Calculated properties

r2SCAN run on Ba3La2Y2O9 [R3] finished: m_e* = 0.57 m0
r2SCAN run on Mg-Zr-Ir-In compound MgZrIrIn [F-43m] finished: a-axis lattice constant = 6.597 Å, calculated density = 9.777 g/cc, mean nearest-neighbour distance = 2.856 Å, minimum distance from Ir to its nearest neighbors = 2.856 Å, maximum first-shell Ir–neighbour separation r_max = 2.856 Å
LDA run on Ta4N3 (tantalum nitride) [I4/mmm], +2.4% uniaxial strain along [001], other dimensions held finished: density of states within about 0.2 eV of the Fermi energy = 0.329 states/eV per atom, E(ε) − E(0) = 13.77 meV/atom, applied uniaxial stress (σ > 0 for tension) = 15.40 GPa
PET-OMat-S (machine-learned potential) run on V-Ir compound V3Ir5 [Amm2] finished: atomic volume = 14 Å3/atom
MACE-MPA-0+D3(BJ) (machine-learned potential) run on CBiO3 [R-3m] finished: atomic volume = 14 Å3/atom
MACE-MPA-0 (machine-learned potential) run on BaAgGa3 [I4mm], +2.4% biaxial strain in the (001) plane (remark: without LO-TO splitting) finished: highest-frequency Γ mode without LO–TO splitting = 140 cm^-1
r2SCAN run on In4GaN5 (indium gallium nitride) [Imm2] finished: heat of formation = -0.2 eV atom⁻¹
HSE06 run on Ta2SiP [P4mm] (remark: without LO-TO splitting) finished: highest-frequency Γ mode without LO–TO splitting = 349 cm^-1